DFT results

Q: What does scalar-relativistic LDA give for an isolated pair of neutral Hg and Bi atoms (lowest electronic state found, relative to the separate atoms) (remark: not checked against measurements)?
A: The interatomic potential at 0.45 Å is 8500.3 eV, the interatomic potential at 0.5 Å is 5954.4 eV, the interatomic potential at 0.6 Å is 3183.5 eV, the interatomic potential at 0.7 Å is 1826.8 eV, the interatomic potential at 0.8 Å is 1088.7 eV and the interatomic potential at 0.9 Å is 670.4 eV.

Task: estimate the RPBE//r2SCAN+rVV10 result for the ligand transfer F* + SiCl4 → Cl* + SiFCl3, which hands Cl to a top Zn atom (originally bonded to 5 F) on ZnF2(110) (1.65 nm² cell) (remark: not checked against measurements).
Answer: adsorption energy of the unreacted molecule (negative = exothermic) 0.37 eV, ΔE_r from isolated reactants to desorbed products -0.54 eV, energy of the adsorbed product state with respect to the separated reactants 0.35 eV and energy to desorb the gaseous product -0.89 eV

Task: estimate the transition-state theory on HSE06-D3(BJ)//r2SCAN+rVV10 result for the reaction O-[C3H9Si]* + WCl5 → O-WCl4* + [C3H9Si]Cl at a full inhibitor layer of (dimethylamino)trimethylsilane (bound by SiMe3(NMe2) + H* → SiC3H9* + C2H7N; 2.7 per nm²) on amorphous Al2O3 with 7.2 OH/nm² (lateral cell area 1.11 nm², under 10 Pa of gas) (remark: not checked against measurements; one patch of a glass that a learned potential made; the slab has a lower form; with estimated vibrations).
Answer: log10 of the rate constant from the adsorbed state in s⁻¹ at 400 °C 1.6

Task: estimate the PBEsol (partly with r2SCAN force constants) + T-matrix and Boltzmann transport result for a S dopant on a C site in 4H-carborundum (polytype 4H, site C_h, q = +2, N_def = 1E20 cm^-3, carrier scattering excluded, direction-averaged) (remark: the same calculation in r2SCAN missed its lab check on dopants that give free carriers; the defect's scattering is probably a little low).
Answer: reduction in lattice thermal conductivity at 300 K 36 % and 300 K thermal resistivity rise due to defects 1.3 m K/kW

Q: What does HSE06 on r2SCAN geometries give for an O atom (bonded to 2 In and 1 Zn; to 2 In, 1 Ga and 1 Zn without the defect; 2.51 Å from the defect) at an O vacancy (charge +2; the missing O was bonded to 2 In and 2 Ga; nearest metals Ga at 2.2 Å, In at 2.3 Å, Ga at 2.3 Å, In at 2.7 Å and Zn at 3.0 Å) in InGaZnO4 (amorphous) (remark: such values missed their lab check; a learned potential made the glass; includes a lasting rearrangement of the glass)?
A: The ¹⁷O quadrupole coupling constant (C_Q) is 5.38 MHz.

Q: What does transition-state theory on rev-vdW-DF2//r2SCAN+rVV10 give for the reaction O-AlMe(OiPr)* → O-AlHMe* + Me2C=O (β-hydride elimination; following O-H* + AlMe2(OiPr) → O-AlMe(OiPr)* + CH4; the grafted Al is bonded to one O and one OH of the surface) on α-cristobalite SiO2(101) with 4.9 single Si-OH groups per nm² (A = 1.63 nm² per surface cell) (remark: not checked against measurements; a higher saddle may lie on the way; the products lie above the transition state)?
A: The log k (base 10, s⁻¹), 100 °C is -15.6, the log k (base 10, s⁻¹), 200 °C is -9.5, the log k (base 10, s⁻¹), 300 °C is -5.4 and the log k (base 10, s⁻¹), 400 °C is -2.6.

Q: What does DFT (LDA) give for AlN (wurtzite), Gd content 16.7% of cation sites ((0001) film, 0% biaxial strain, one Al40Gd8N48 SQS) (remark: the same calculation in r2SCAN+rVV10 missed its lab check)?
A: The ion-clamped dielectric constant perpendicular to c is 5.21 and the ε∞ (E ∥ c) is 5.35.

Task: estimate the ωB97M-V//ωB97X-D3(BJ) result for gaseous WMe6 (name: hexamethyltungsten) (remark: not checked against measurements).
Answer: vertical ionization potential 8.79 eV, adiabatic ionisation energy to the rearranged cation 5.87 eV, electron affinity at the fixed neutral geometry 1.13 eV, adiabatic EA 1.66 eV and VDE of the anion 1.76 eV